DFT results

| compound | symmetry | method | result |
|---|---|---|---|
| Mn$_{5}$O$_{8}$ | C2/m | r2SCAN+U | energy offset ΔE to the next same-spin valence band 0.21 eV |
| CaGdCuSeS$_{2}$ | Cmcm | r²SCAN | energy offset ΔE to the next same-spin valence band 0.00 eV |
| Ni$_{2}$CoSbO$_{6}$ | P1 | r2SCAN+U | energy offset ΔE to the next same-spin valence band 0.11 eV |
| K$_{3}$PaCl$_{7}$ | Cm | r2SCAN+rVV10 | energy offset ΔE to the next same-spin valence band 2.15 eV; absolute VBM↑–VBM↓ separation 2.16 eV |
| Ba$_{5}$(O$_{2}$)(PO$_{4}$)$_{3}$ | P6$_{3}$/m | r²SCAN | energy offset ΔE to the next same-spin valence band 0.39 eV |
| Li$_{6}$Fe$_{2}$O$_{7}$ | P$\bar{1}$ | r2SCAN+U | energy offset ΔE to the next same-spin valence band 0.00 eV |
| CeMn2I8 | C2/m | r2SCAN+U+rVV10 | energy offset ΔE to the next same-spin valence band 0.00 eV |
| BaGdAuSe$_{3}$ | Cmcm | r2SCAN+rVV10 | energy offset ΔE to the next same-spin valence band 0.05 eV |
| LiMgHgF$_{6}$ | C2/c | r²SCAN | energy offset ΔE to the next same-spin valence band 0.00 eV |
| Bi2MgMnSe4Br2 | C2/m | r2SCAN+rVV10 | energy offset ΔE to the next same-spin valence band 0.16 eV |
| Mg$_{3}$Mn$_{2}$O$_{8}$ | Cmce | r2SCAN+U | energy offset ΔE to the next same-spin valence band 0.05 eV |
| CrVO$_{3}$ | P1 | r2SCAN+U | energy offset ΔE to the next same-spin valence band 0.08 eV |
| Rb3Bi3USe8 | R-3m | r2SCAN+rVV10 | energy offset ΔE to the next same-spin valence band 0.00 eV |
| Sr$_{2}$CrHfO$_{6}$ | I4/m | r2SCAN+U | energy offset ΔE to the next same-spin valence band 0.00 eV |
| CaMg30TiO32 | P4/mmm | r2SCAN+U | energy offset ΔE to the next same-spin valence band 0.00 eV |
| molybdenum triiodide | P6$_{3}$/mcm | r2SCAN+U+rVV10 | energy offset ΔE to the next same-spin valence band 0.00 eV |
| Ni$_{3}$Ti$_{2}$Te$_{3}$O$_{16}$ | Cm | r2SCAN+U | energy offset ΔE to the next same-spin valence band 0.15 eV |
| ferric vanadate | Pnc2 | r2SCAN+U | energy offset ΔE to the next same-spin valence band 0.14 eV |
| SrLaFeRuO$_{6}$ | Pc | r2SCAN+U | energy offset ΔE to the next same-spin valence band 0.00 eV |
| CaVTeO$_{6}$ | P$\bar{3}$1c | r²SCAN | energy offset ΔE to the next same-spin valence band 0.00 eV |
| RbAgNpTe$_{3}$ | Cmcm | r2SCAN+rVV10 | energy offset ΔE to the next same-spin valence band 0.00 eV |
| rubidium cobalt fluoride | Pm$\bar{3}$m | r2SCAN+U | energy offset ΔE to the next same-spin valence band 0.00 eV |
| Co$_{3}$O$_{2}$F$_{4}$ | P2$_{1}$/c | r2SCAN+U | energy offset ΔE to the next same-spin valence band 0.05 eV |
| chromium(II,III) fluoride | C2/c | r2SCAN+U | energy offset ΔE to the next same-spin valence band 0.06 eV |